Calculated properties

Calculations on a (11-20) slab of Ti2PtNiAl2 intermetallic (space group P-6m2) (4.3 Å slab) with GGA-PBEsol yield an E_vac − EF of 4.75 eV. Calculations on a neutral Mg antisite on the Y site in Mg3Y3Au2Cu intermetallic (space group P31m) (supercell of 27 atoms) with HSEsol yield a near-Fermi-level density of states (DOS, window half-width ≈ 0.4 eV) of 0.620 states/eV per atom. With PBEsol+D3(BJ), we obtain for Ag12SnGeS2O16 (space group I-4m2) a calculated band gap of 0.00 eV. Calculations on Sn5SSe4 (space group C2/m) with MS2 (remark: doubtful: it includes the strain energy of another functional's geometry) yield a ΔEf of -0.40 eV per atom. Calculations on a substitutional Co impurity at the Ni site in Nb3Ni intermetallic (space group Pm-3n) (1 of 8 replaced) with HSE yield a near-Fermi-level density of states (DOS, window half-width ≈ 0.4 eV) of 0.775 states/eV per atom. With rVV10, we obtain for a substitutional Si impurity at the Al site (site 1 of 3) in InGa4Al3Se8 (indium gallium aluminum selenide) (space group P3m1) (1 of 12 replaced) (remark: doubtful: the moment doesn't fit the electron count, so bands are partly filled on this k-mesh) a calculated ε(lowest unoccupied) − ε(highest occupied) of 0.000 eV. Calculations on a neutral Sb monovacancy (site 1 of 8) in InGa3Sb4 (indium gallium antimonide) (space group R3m) (vs. pure elements, 48 atoms/cell) with GGA-PBEsol (remark: doubtful) yield a ΔEf of 2.79 eV. With GGA-PBEsol, we obtain for a (10-11) slab of LaMn6Sn4Ge2 (lanthanum manganese tin germanide) (space group P6/mmm) (8.1 Å slab) a near-Fermi-level density of states (DOS, window half-width ≈ 0.2 eV) of 0.636 states/eV per atom, a near-EF spin polarization of -6.79 % and a highest spin magnetic moment among all atomic sites of 3.157 μ_B.